At the mBEEF level, Ga2Al2BAs5 (R3m) shows a calculated Eg of 0.52 eV.

As measured, ZnMoO4 (P-1) has a formation enthalpy of -1139.7 kJ/mol. According to DFT (PBEsol), ZnMoO₄ (I4₁/a) has an E_form of -1.77 eV per atom.

According to DFT (PBEsol), CsK2OCl (P4/mbm) has a cell volume per atom of 29.2 A^3/atom.

At the mTASK level, Sc₂In₂Sb₃F₃ (C2) shows an energy at which optical absorption first reaches 10 per micrometre of 1.453 eV, a reflectance at 589 nm of 38.06 %, a RI at 589 nm of 3.517, an extinction coefficient at 589 nm of 1.520, a RI at 193 nm of 1.248 and an extinction coefficient at 193 nm of 1.487.